Calculated properties

- cubic-derived (Fm-3m) HfO₂ (111) film with 5 layers of metal ions and vacuum on both sides, HF adsorbed on both faces, 1 per 44 Å² on each: PBEsol on r2SCAN+rVV10 geometries (remark: not checked against measurements; the film left that phase as it relaxed, and what it became depends on the search; sensitive to the arrangement of H) magnitude of the vacuum-level offset between the two faces 0.00 eV
- free-standing brookite TiO₂(210) slab with 4 cation layers, top and bottom surfaces each with 4 HF added per 73 Å², Miller indices of the 9.2 × 5.4 × 5.1 Å cell: r2SCAN+rVV10 (remark: not checked against measurements; sensitive to the arrangement of H) magnitude of the vacuum-level offset between the two faces 0.00 eV, IP − IP_bare (each from the bulk valence band edge and averaged over both faces) 0.23 eV
- unsupported 6-cation-layer ZrO₂ (001) slab cleaved from the monoclinic P21/c phase, H₂O adsorbed on both faces, 3 per 27 Å² on each: LDA on r2SCAN+rVV10 geometries (remark: not checked against measurements; sensitive to the arrangement of H) magnitude of the vacuum-level offset between the two faces 0.00 eV
- unsupported monoclinic θ-Al₂O₃(001) film (C2/m, 4 cation layers), orientation given in the axes of a 11.8 × 2.9 × 5.6 Å cell, both faces clean: HSE06 on r2SCAN+rVV10 geometries (remark: not checked against measurements; it may have no barrier to the lower form; only metastable) magnitude of the vacuum-level offset between the two faces 2.43 eV
- freestanding (010)-oriented antipolar Pbca Hf₀.₅Zr₀.₅O₂ thin film with a thickness of 6 cation layers, Miller indices referred to a 10.0 × 5.2 × 5.1 Å cell, alternating Hf and Zr planes, under -3% biaxial strain, clean surfaces: LDA on r2SCAN+rVV10 geometries (remark: not checked against measurements) magnitude of the vacuum-level offset between the two faces 0.01 eV